Relaxed structures from a DFT study of these cases:
- C on O's site with added H near the interface of amorphous Al2O3 on amorphous InGaZnO4
- C on O's site near the interface of amorphous Al2O3 on amorphous InGaZnO4

They can include metastable forms and reference structures, such as a clean host or a free molecule. Learned potentials proposed many of the starting structures, and made any amorphous part.

A periodic cell (Al52CGa20In20O157Zn20, charge +6), relaxed in r2SCAN:
270
Lattice="11 0 0 0 11 0 0 0 25.6374" pbc="T T T"
Ga 9.402 2.831 0.172
In 2.145 3.626 0.213
O 7.752 9.303 0.227
O 0.526 9.811 0.311
In 4.168 8.484 0.588
Zn 3.664 0.751 0.763
O 9.052 4.562 0.818
Zn 7.288 0.089 0.924
Ga 7.195 4.504 1.068
In 10.71 5.841 1.086
O 6.051 2.988 1.198
In 9.549 8.978 1.181
O 5.944 7.379 1.377
O 3.036 2.352 1.647
O 3.484 10.033 1.748
O 0.633 0.787 1.824
O 1.064 4.548 2.012
O 9.552 2.253 2.088
Zn 1.63 10.115 2.088
O 5.875 0.214 2.337
Zn 0.423 2.741 2.327
C 5.279 7.083 2.429
O 3.985 7.281 2.367
O 8.793 10.515 2.432
O 9.734 7.242 2.495
Ga 6.009 2 2.685
O 7.216 4.724 2.872
Ga 10.193 0.565 3.035
O 1.362 6.804 3.36
O 0.339 9.623 3.407
Ga 2.971 2.135 3.489
Zn 8.623 3.225 3.493
O 5.768 6.643 3.506
Zn 8.457 6.064 3.579
Ga 1.555 4.98 3.822
In 4.456 10.221 3.805
O 7.359 1.893 3.924
O 4.728 2.638 3.873
Ga 10.968 7.851 3.881
O 1.48 3.036 4.038
O 2.807 0.418 4.108
Zn 5.389 4.713 4.097
O 6.191 9.206 4.13
Zn 3.171 7.045 4.237
In 7.55 10.806 4.29
O 3.406 5.086 4.377
O 9.592 4.524 4.481
O 10.288 1.294 4.698
O 3.171 8.813 4.948
Zn 1.546 10.066 4.96
O 8.007 6.755 5.343
Zn 0.002 3.069 5.501
In 6.251 7.772 5.548
Ga 5.605 2.303 5.613
O 10.766 7.953 5.648
O 6.028 0.516 5.68
O 6.313 4.023 5.667
O 1.047 5.044 5.689
O 8.803 10.048 5.737
In 8.482 4.756 6.261
O 4.735 6.678 6.333
In 2.799 4.114 6.362
O 3.957 2.311 6.501
In 9.898 0.599 6.724
O 0.94 10.661 6.687
Zn 0.385 6.46 6.788
In 8.969 8.195 6.79
O 1.339 2.625 7.011
O 9.53 2.819 6.981
Zn 2.59 0.923 7.058
In 3.617 8.262 7.068
O 3.999 10.321 7.327
O 9.599 6.18 7.544
O 6.872 8.641 7.498
Zn 5.612 5.31 7.569
In 6.295 10.793 7.637
O 1.678 7.685 7.672
O 3.917 4.454 8.045
O 7.373 4.524 8.006
Ga 0.803 9.331 7.974
O 8.312 0.435 8.178
O 5.941 1.865 8.442
O 10.074 8.954 8.493
In 7.96 2.579 8.568
Ga 4.276 2.683 8.558
In 0.189 3.115 8.715
O 10.842 1.008 8.996
O 3.211 1.157 9.052
Zn 8.599 5.51 9.192
O 4.078 8.325 9.151
Ga 3.775 10.214 9.268
O 5.783 6.139 9.357
O 1.843 9.774 9.439
In 6.206 8.155 9.644
O 9.445 3.789 9.686
Zn 2.143 7.617 9.72
O 5.677 10.371 9.697
Zn 1.465 0.618 9.977
O 1.62 3.866 9.996
Ga 9.906 7.916 10.096
In 9.31 0.179 10.204
O 8.201 7.138 10.175
O 4.483 3.381 10.384
Ga 4.606 5.261 10.429
O 0.376 6.9 10.373
Zn 5.956 1.263 10.487
O 7.839 1.692 10.537
O 3.09 6.351 10.817
Ga 2.822 2.988 11.194
O 9.616 9.381 11.182
O 2.077 1.381 11.586
In 1.113 5.277 11.594
In 9.069 2.952 11.712
O 3.331 9.39 11.744
Zn 7.415 6.371 11.979
Ga 4.145 7.515 11.967
O 5.816 8.491 11.953
O 10.048 0.98 12.063
O 5.339 5.931 12.079
O 5.132 1.205 12.197
O 10.955 3.515 12.316
O 8.094 4.654 12.403
Zn 4.894 10.332 12.44
O 2.727 4.161 12.581
Ga 0.716 1.324 12.805
Ga 9.694 9.017 12.984
O 8.223 7.818 13.206
Ga 2.159 9.171 13.188
O 0.422 8.319 13.293
Zn 4.269 4.841 13.431
O 3.104 7.426 13.448
O 0.361 5.609 13.548
Ga 5.922 2.003 13.616
O 7.807 2.186 13.649
O 1.34 10.797 13.713
Ga 6.605 8.486 13.753
O 5.824 3.8 13.955
Al 7.638 4.126 14.028
Al 10.897 3.981 14.079
O 6.169 10.238 14.07
O 0.365 2.189 14.401
O 9.406 10.101 14.445
Al 0.525 7.015 14.502
In 9.28 1.197 14.841
O 9.262 3.851 14.876
O 7.322 5.645 15.014
O 2.919 9.304 15.046
Al 3.468 7.569 15.245
O 5.612 7.676 15.202
O 5.274 1.507 15.331
O 3.992 5.736 15.276
Al 1.701 10.506 15.438
O 10.102 7.326 15.481
O 1.823 6.789 15.636
Al 6.126 0 15.661
O 2.918 3.386 15.711
Al 5.681 5.789 15.794
O 0.554 4.238 15.874
Al 8.57 6.556 15.93
Al 9.694 9.06 15.87
Al 2.303 5.058 15.961
Al 1.239 2.503 16.053
O 7.773 0.396 16.232
O 2.075 0.973 16.253
Al 4.486 2.815 16.317
O 8.081 8.317 16.255
O 0.29 9.756 16.317
O 10.35 1.944 16.659
Al 9.675 3.682 16.682
O 5.603 4.181 16.734
O 5.449 9.839 16.811
Al 6.419 8.282 16.856
O 8.849 5.279 17.166
O 3.806 7.732 17.198
O 7.97 2.957 17.276
O 6.516 6.463 17.364
Al 7.143 4.479 17.572
O 2.253 5.274 17.739
Al 7.854 1.291 17.752
O 4.15 1.975 17.844
Al 4.061 9.361 17.77
O 2.611 10.205 17.82
O 1.441 2.623 17.991
Al 0.833 9.639 18.021
Al 2.507 1.077 18.065
Al 2.582 6.918 18.202
O 10.281 3.683 18.491
O 1.177 7.938 18.453
O 6.393 0.726 18.607
Al 10.755 1.867 18.579
O 6.72 8.607 18.64
Al 1.14 4.29 18.729
O 10.089 9.211 18.655
O 0.732 0.277 18.777
O 9.156 0.925 18.891
Al 7.158 6.892 19.081
O 7.332 4.849 19.315
Al 9.333 5.063 19.296
O 8.906 6.854 19.277
Al 10.578 7.559 19.301
Al 4.954 1.675 19.398
O 0.148 5.721 19.499
Al 6.335 10.168 19.513
O 4.569 9.431 19.623
Al 9.355 10.381 19.735
O 3.459 6.768 19.756
O 3.239 0.983 19.896
O 2.203 4.127 20.204
O 0.432 2.031 20.38
O 5.763 2.976 20.45
O 5.974 6.605 20.401
O 7.811 10 20.534
Al 0.972 0.313 20.586
Al 4.69 7.834 20.622
Al 6.094 4.815 20.783
O 2.033 9.822 20.825
O 5.528 0.445 20.859
Al 2.947 5.549 20.942
Al 3.728 10.571 20.911
O 9.475 4.674 21.036
O 10.901 7.744 21.017
O 10.349 10.578 21.147
Al 1.462 3.007 21.364
Al 0 5.845 21.421
Al 1.565 8.201 21.646
Al 6.367 1.82 21.71
O 4.394 4.881 21.802
O 1.711 6.373 21.842
O 3.459 8.105 21.961
O 5.75 8.792 21.973
Al 7.328 9.52 22.128
O 8.082 2.1 22.196
Al 8.632 3.819 22.284
O 7.106 4.813 22.328
O 1.164 0.635 22.429
O 0.632 4.128 22.35
O 2.819 2.523 22.464
Al 10.891 10.488 22.786
O 3.911 10.896 22.813
Al 4.137 3.547 22.938
O 10.217 6.102 23.084
O 7.03 0.012 23.167
O 5.535 2.437 23.176
O 0.694 8.959 23.192
Al 2.589 0.974 23.297
Al 4.518 8.226 23.318
O 8.286 8.6 23.268
Al 8.448 1.093 23.691
Al 10.87 4.596 23.789
O 9.386 3.62 23.9
Al 6.767 5.657 23.854
Al 9.396 7.336 23.901
Al 5.364 10.998 23.861
O 5.635 7.005 24.004
O 10.023 0.288 24.093
O 5.364 9.327 24.591
O 3.91 3.62 24.723
O 7.98 6.658 24.744
O 2.835 8.141 24.742
Al 6.99 8.216 24.69
Al 1.097 8.514 24.821
O 2.206 0.771 24.984
O 6.501 4.386 24.987
Al 5.546 2.805 25.093
O 0.891 5.117 25.102
O 5.211 1.007 25.27
O 8.026 1.608 25.336
O 10.536 7.596 25.341
O 0.226 2.455 25.515
Al 0.518 0.673 25.59

A periodic cell (Al52CGa20In20O157Zn20, charge +6), relaxed in HSE06:
270
Lattice="11 0 0 0 11 0 0 0 25.6374" pbc="T T T"
Ga 9.431 2.863 0.092
In 2.07 3.393 0.169
Al 0.949 0.679 0.32
O 1.097 9.935 0.3
O 1.505 7.313 0.582
Zn 3.894 0.905 0.807
O 9.112 4.631 0.826
O 7.021 8.614 0.824
In 10.868 5.976 0.976
Ga 7.238 4.565 1.064
O 6.316 2.895 1.223
O 4.23 6.199 1.317
In 9.002 8.666 1.313
O 3.135 2.456 1.707
O 3.995 8.376 1.843
Zn 1.934 8.775 1.821
O 9.543 2.153 1.881
O 1.025 4.534 2.022
Zn 5.755 9.476 1.981
O 0.969 0.872 2.1
C 4.38 7.154 2.117
O 4.959 0.181 2.336
Zn 0.278 2.761 2.389
Ga 5.888 1.782 2.545
O 9.851 7.109 2.607
O 6.952 5.231 2.708
O 9.09 10.156 2.664
Ga 10.649 0.069 3.067
O 4.929 6.95 3.26
O 0.745 9.437 3.318
Ga 2.924 2.011 3.491
Zn 8.589 5.826 3.489
O 1.635 6.821 3.497
Zn 8.83 2.685 3.554
O 7.281 1.623 3.685
Ga 1.689 4.931 3.737
O 4.744 2.551 3.839
Zn 5.406 4.724 3.823
Ga 0.094 7.745 3.886
O 1.461 2.998 4.076
O 6.248 9.399 4.093
In 7.916 10.804 4.35
O 9.487 4.261 4.43
O 3.482 4.948 4.427
O 10.056 1.041 4.548
Zn 3.353 6.949 4.532
O 2.855 0.523 4.61
Zn 1.672 9.924 4.978
In 4.596 10.487 4.958
O 8.067 6.721 5.227
O 3.275 8.771 5.164
In 6.368 7.786 5.384
Ga 5.651 2.381 5.519
O 6.414 4.039 5.467
Zn 0.035 3.249 5.554
O 1.092 5.06 5.632
O 10.83 7.987 5.637
O 6.243 0.624 5.773
O 8.788 10.035 6
In 8.418 4.71 6.176
O 4.874 6.684 6.221
In 2.86 4.09 6.319
O 4.07 2.309 6.524
O 0.979 10.648 6.674
In 10.008 0.615 6.768
Zn 0.458 6.462 6.771
In 9.027 8.102 6.81
Zn 2.497 1.062 6.929
O 9.567 2.754 6.928
O 1.358 2.708 7.037
In 3.753 8.117 7.198
O 4.376 10.186 7.156
O 9.633 6.106 7.442
O 6.942 8.553 7.431
Zn 5.659 5.348 7.573
O 1.766 7.645 7.692
In 6.616 10.736 7.666
Ga 0.876 9.29 7.942
O 3.986 4.454 7.975
O 7.397 4.511 7.958
O 8.49 0.474 8.283
O 6.055 1.853 8.518
Ga 4.397 2.685 8.523
O 10.171 8.88 8.487
In 8.04 2.601 8.598
In 0.27 3.127 8.801
O 3.31 1.1 8.89
O 10.995 1.035 9.048
Zn 8.648 5.531 9.128
Ga 3.966 10.286 9.083
O 4.184 8.401 9.192
O 5.798 6.18 9.344
O 1.994 9.784 9.331
O 5.836 10.361 9.645
O 9.498 3.816 9.658
In 6.285 8.163 9.718
Zn 2.186 7.748 9.829
Zn 1.642 0.578 9.992
O 1.667 3.954 10.02
Ga 9.957 7.957 10.139
O 8.266 7.148 10.16
In 9.458 0.257 10.281
O 4.49 3.431 10.338
O 0.436 6.97 10.443
Zn 6.094 1.24 10.515
Ga 4.65 5.307 10.463
O 7.959 1.734 10.577
O 3.158 6.431 10.832
Ga 2.859 3.071 11.202
O 9.674 9.428 11.209
O 2.139 1.45 11.581
In 1.164 5.354 11.648
In 9.134 3.005 11.763
O 3.339 9.41 11.823
Zn 7.472 6.408 12.043
Ga 4.188 7.561 12.023
O 5.848 8.536 11.97
O 10.164 1.052 12.095
O 5.394 5.975 12.086
O 5.229 1.234 12.195
O 10.99 3.631 12.323
O 8.137 4.686 12.422
Zn 4.88 10.385 12.503
O 2.797 4.247 12.572
Ga 0.821 1.34 12.864
Ga 9.736 9.071 13.027
O 8.248 7.897 13.202
Ga 2.195 9.191 13.276
O 0.454 8.37 13.354
Zn 4.324 4.895 13.483
O 3.154 7.444 13.499
Ga 5.986 2.039 13.636
O 0.415 5.676 13.592
O 7.87 2.224 13.668
Ga 6.64 8.552 13.791
O 1.421 10.844 13.781
O 5.882 3.835 13.951
Al 10.938 4.046 14.103
Al 7.683 4.174 14.055
O 6.189 10.297 14.096
O 0.423 2.267 14.403
O 9.443 10.17 14.468
Al 0.544 7.067 14.57
In 9.32 1.263 14.902
O 9.303 3.899 14.89
O 7.356 5.709 15.007
O 2.958 9.337 15.085
O 5.647 7.729 15.218
O 5.312 1.565 15.343
O 4.04 5.781 15.316
Al 3.515 7.607 15.291
O 10.108 7.39 15.519
Al 1.763 10.55 15.53
Al 6.161 0.06 15.693
O 2.957 3.451 15.733
O 1.862 6.841 15.674
Al 5.731 5.841 15.827
O 0.588 4.303 15.891
Al 9.716 9.13 15.905
Al 2.338 5.112 15.997
Al 8.566 6.626 15.976
Al 1.268 2.575 16.082
O 7.807 0.455 16.254
O 2.104 1.057 16.276
Al 4.516 2.863 16.35
O 8.092 8.397 16.26
O 0.305 9.827 16.347
O 10.394 2.018 16.668
Al 9.71 3.745 16.705
O 5.656 4.227 16.749
O 5.469 9.894 16.811
Al 6.437 8.348 16.887
O 8.869 5.323 17.162
O 3.838 7.792 17.208
O 8.016 2.994 17.28
O 6.577 6.524 17.358
Al 7.194 4.507 17.596
Al 7.876 1.34 17.787
O 2.268 5.343 17.759
Al 4.07 9.434 17.764
O 2.603 10.261 17.769
O 4.167 2.015 17.86
O 1.458 2.705 18.013
Al 2.508 1.142 18.103
Al 0.835 9.723 18.061
Al 2.589 6.993 18.203
O 1.186 8.013 18.446
O 10.299 3.758 18.525
O 6.42 0.77 18.619
Al 10.781 1.944 18.611
O 6.732 8.656 18.666
O 10.101 9.29 18.671
O 0.764 0.374 18.795
Al 1.161 4.368 18.756
O 9.192 0.988 18.904
Al 7.186 6.941 19.088
O 8.936 6.922 19.247
O 7.381 4.881 19.328
Al 9.363 5.142 19.341
Al 10.603 7.635 19.303
Al 4.946 1.7 19.423
O 0.179 5.8 19.524
O 4.565 9.504 19.565
Al 6.339 10.225 19.556
O 3.473 6.835 19.738
Al 9.364 10.448 19.77
O 3.225 1.024 19.902
O 2.24 4.214 20.209
O 5.964 6.614 20.338
O 0.463 2.131 20.423
O 5.719 3.022 20.456
Al 0.967 0.417 20.634
Al 4.731 7.902 20.566
O 7.828 10.057 20.577
O 5.487 0.493 20.829
Al 6.071 4.845 20.769
O 1.976 9.935 20.82
Al 2.958 5.649 20.937
Al 3.696 10.566 20.913
O 10.931 7.832 21.014
O 9.47 4.874 21.097
O 10.389 10.654 21.14
Al 1.489 3.133 21.386
Al 0.032 6 21.449
Al 6.31 1.866 21.743
Al 1.575 8.336 21.689
O 4.394 4.976 21.797
O 3.483 8.357 21.805
O 1.778 6.513 21.888
O 5.783 8.779 21.87
O 8.051 2.247 22.066
Al 7.271 9.603 22.176
Al 8.614 3.932 22.27
O 0.652 4.324 22.281
O 7.064 4.873 22.318
O 1.137 0.708 22.54
O 2.815 2.647 22.527
Al 10.855 10.528 22.817
O 3.889 10.982 22.811
O 6.905 0.217 22.99
Al 4.125 3.709 23.007
O 5.517 2.606 23.224
O 10.271 6.329 23.176
O 0.686 9.017 23.241
Al 2.605 1.077 23.307
Al 4.428 8.376 23.286
Al 8.399 1.174 23.487
O 8.069 8.729 23.47
Al 10.873 4.754 23.72
O 9.459 3.757 23.837
Al 6.61 5.647 23.832
Al 5.346 0.021 23.856
O 9.705 0.167 23.895
O 5.379 6.937 24.002
Al 9.218 7.444 23.954
O 2.939 8.138 24.327
O 5.427 9.385 24.422
O 3.56 4.328 24.598
O 7.792 6.652 24.674
Al 6.705 8.159 24.736
Al 1.218 8.542 24.857
O 7.932 2 24.954
Al 6.237 2.592 25.044
O 6.423 4.41 25.029
O 0.951 5.017 25.05
O 2.461 1.147 25.069
In 3.144 6.287 25.114
O 5.316 1.07 25.216
O 10.125 7.894 25.425
O 0.233 2.267 25.522

A periodic cell (Al52CGa20In20O157Zn20, charge +4), relaxed in HSE06:
270
Lattice="11 0 0 0 11 0 0 0 25.6374" pbc="T T T"
Al 0.413 0.771 0.02
Ga 9.272 3.053 0.14
In 2.188 3.512 0.222
O 0.237 9.972 0.234
O 7.464 9.106 0.306
Zn 3.63 0.586 0.736
Zn 6.48 10.644 0.702
O 9.009 4.823 0.806
In 3.351 7.758 0.935
In 10.908 6.007 1.032
O 1.315 7.707 0.984
Ga 7.11 4.771 1.088
O 5.975 6.435 1.111
O 6.115 3.089 1.241
In 9.348 8.951 1.156
O 3.096 2.231 1.648
O 3.38 9.772 1.709
Zn 1.467 9.883 1.848
O 0.63 0.788 1.908
O 9.42 2.364 1.929
C 5.058 6.797 1.866
O 1.089 4.554 2.043
O 5.594 0.232 2.282
Zn 0.259 2.768 2.293
Ga 5.967 1.983 2.621
O 9.847 7.246 2.573
O 8.924 10.352 2.628
O 7.205 4.821 2.978
O 5.026 6.644 3.121
Ga 10.418 0.25 3.214
Zn 8.538 3.212 3.385
Ga 2.971 2.038 3.467
O 0.519 9.61 3.522
Zn 8.63 6.023 3.594
O 1.623 6.749 3.599
In 4.403 10.044 3.611
Ga 1.641 4.887 3.844
O 7.302 1.831 3.858
O 4.741 2.582 3.893
Ga 0.147 7.802 3.859
O 1.473 2.948 4.004
Zn 5.478 4.665 4.05
O 6.237 9.257 4.131
O 2.961 0.386 4.24
In 7.654 10.818 4.348
O 9.571 4.396 4.521
O 3.477 4.892 4.493
Zn 3.412 6.874 4.47
O 10.251 1.22 4.735
O 3.304 8.743 4.97
Zn 1.74 10.028 5.015
O 8.004 6.725 5.345
Zn 0.021 3.008 5.486
Ga 5.672 2.259 5.574
In 6.354 7.877 5.579
O 10.818 7.853 5.622
O 6.332 4.005 5.702
O 1.082 4.906 5.724
O 8.858 9.987 5.818
O 6.363 0.603 5.878
O 4.82 6.716 6.238
In 8.488 4.702 6.255
In 2.845 3.96 6.373
O 4.088 2.226 6.586
Zn 0.464 6.389 6.748
O 0.998 10.596 6.717
In 9.959 0.54 6.771
In 9.07 8.117 6.776
O 1.408 2.51 7.034
O 9.615 2.738 7.049
Zn 2.692 0.857 7.077
In 3.697 8.243 7.101
O 4.096 10.28 7.349
Zn 5.658 5.228 7.502
O 9.65 6.12 7.517
O 6.947 8.616 7.534
O 1.76 7.641 7.671
In 6.438 10.775 7.734
O 3.969 4.4 8.028
O 7.441 4.466 8.02
Ga 0.87 9.276 7.994
O 8.435 0.4 8.287
O 10.15 8.873 8.501
O 6.033 1.833 8.605
In 8.044 2.544 8.617
Ga 4.366 2.642 8.592
In 0.25 3.044 8.722
O 10.954 0.963 9.087
O 3.309 1.1 9.102
Zn 8.684 5.475 9.173
O 4.156 8.302 9.168
O 5.803 6.113 9.292
Ga 3.873 10.188 9.269
O 1.927 9.721 9.448
In 6.267 8.1 9.642
O 9.518 3.755 9.709
Zn 2.182 7.601 9.735
O 5.771 10.306 9.735
Zn 1.585 0.559 10.039
O 1.626 3.87 10.011
Ga 9.941 7.907 10.125
O 8.25 7.098 10.188
In 9.414 0.189 10.283
O 4.481 3.402 10.401
Ga 4.642 5.27 10.409
O 0.41 6.895 10.413
Zn 6.059 1.22 10.552
O 7.94 1.677 10.606
O 3.142 6.364 10.833
Ga 2.83 3.021 11.208
O 9.66 9.367 11.219
O 2.123 1.407 11.636
In 1.129 5.284 11.621
In 9.138 2.959 11.75
O 3.372 9.391 11.807
Zn 7.463 6.364 12.017
Ga 4.19 7.515 11.994
O 5.857 8.473 12.002
O 10.131 0.983 12.13
O 5.385 5.924 12.055
O 5.222 1.19 12.243
O 10.987 3.563 12.344
O 8.133 4.64 12.43
Zn 4.938 10.324 12.497
O 2.752 4.197 12.592
Ga 0.793 1.291 12.882
Ga 9.733 9.021 13.032
O 8.259 7.832 13.234
O 0.463 8.339 13.348
Ga 2.213 9.165 13.259
Zn 4.316 4.849 13.439
O 3.167 7.423 13.483
O 0.367 5.645 13.563
Ga 5.982 2.004 13.664
O 7.862 2.191 13.709
Ga 6.642 8.486 13.801
O 1.423 10.797 13.798
O 5.872 3.803 13.968
Al 10.937 4.01 14.105
Al 7.685 4.129 14.059
O 6.223 10.241 14.111
O 0.41 2.224 14.417
Al 0.542 7.025 14.547
O 9.437 10.117 14.483
In 9.322 1.212 14.91
O 9.307 3.873 14.905
O 7.359 5.655 15.023
O 2.979 9.296 15.08
O 5.653 7.668 15.234
O 4.039 5.737 15.303
Al 3.516 7.561 15.284
O 5.319 1.511 15.367
O 10.115 7.343 15.521
Al 1.785 10.502 15.542
O 1.862 6.795 15.642
Al 6.172 0 15.704
O 2.968 3.411 15.746
Al 5.726 5.787 15.822
O 0.613 4.277 15.875
Al 9.719 9.076 15.913
Al 2.352 5.08 15.996
Al 8.574 6.577 15.976
Al 1.273 2.546 16.073
O 7.81 0.413 16.276
O 2.106 1.028 16.266
O 8.099 8.339 16.291
O 0.314 9.773 16.338
Al 4.52 2.814 16.358
O 10.413 1.995 16.664
Al 9.699 3.699 16.71
O 5.649 4.177 16.755
O 5.47 9.828 16.802
Al 6.435 8.285 16.91
O 8.877 5.283 17.174
O 3.831 7.74 17.223
O 8.003 2.95 17.299
O 6.572 6.451 17.37
Al 7.188 4.476 17.597
O 2.595 10.223 17.71
Al 7.837 1.288 17.818
O 2.291 5.314 17.766
Al 4.067 9.393 17.761
O 4.174 1.962 17.868
O 1.478 2.67 18.012
Al 0.853 9.663 18.044
Al 2.518 1.101 18.089
Al 2.621 6.949 18.267
O 10.324 3.737 18.508
O 1.21 7.969 18.472
Al 10.803 1.925 18.592
O 6.402 0.665 18.659
O 6.685 8.563 18.689
O 10.125 9.243 18.65
O 0.758 0.31 18.795
Al 1.183 4.338 18.762
O 9.226 1.004 18.862
Al 7.17 6.869 19.122
O 7.393 4.847 19.328
Al 9.375 5.111 19.322
O 8.934 6.889 19.259
Al 10.608 7.598 19.323
Al 4.962 1.61 19.422
O 0.197 5.769 19.521
O 4.467 9.472 19.54
Al 6.309 10.063 19.702
Al 9.453 10.476 19.703
O 3.479 6.802 19.818
O 3.206 0.964 19.895
O 2.246 4.188 20.23
O 0.472 2.091 20.386
O 5.775 2.96 20.421
O 5.934 6.519 20.37
O 7.936 10.211 20.469
Al 0.993 0.37 20.625
Al 4.768 7.884 20.602
Al 6.078 4.767 20.774
O 1.985 9.854 20.84
O 5.476 0.47 20.87
Al 3.69 10.524 20.932
Al 2.998 5.584 21.018
O 10.929 7.783 21.035
O 9.5 4.818 21.066
O 10.394 10.613 21.154
Al 1.486 3.074 21.382
O 6.03 8.948 21.355
Al 0.064 5.926 21.453
Al 6.445 1.799 21.655
Al 1.555 8.299 21.721
O 4.404 4.822 21.877
O 1.802 6.497 21.899
O 3.605 8.35 21.945
Al 7.434 9.662 22.032
O 8.129 2.26 22.08
Al 8.638 3.959 22.286
O 0.672 4.254 22.31
O 7.062 4.827 22.299
O 1.119 0.695 22.458
O 2.777 2.572 22.524
Al 10.851 10.542 22.834
O 3.827 10.988 22.788
O 7.078 0.191 22.975
Al 4.176 3.473 23.023
O 10.298 6.206 23.114
O 5.535 2.269 23.154
O 8.264 8.731 23.231
Al 2.524 1.018 23.34
O 0.669 9.017 23.271
Al 5.376 0.178 23.65
Al 8.437 1.301 23.594
Al 4.221 8.312 23.567
Al 10.936 4.685 23.786
Al 6.57 5.68 23.778
Al 9.28 7.373 23.817
O 9.45 3.734 23.86
O 5.457 7.057 23.864
O 9.918 0.438 24.035
O 5.483 9.457 24.192
O 7.812 6.701 24.495
Al 6.842 8.251 24.48
O 2.828 8.327 24.659
O 3.992 3.484 24.782
O 6.489 4.421 24.939
O 2.128 0.835 25.03
Al 0.945 8.51 24.98
O 7.788 2.006 25.064
Al 5.899 2.709 25.111
O 1.005 5.083 25.091
O 5.299 0.896 25.286
O 10.214 7.711 25.287
O 0.157 2.531 25.578
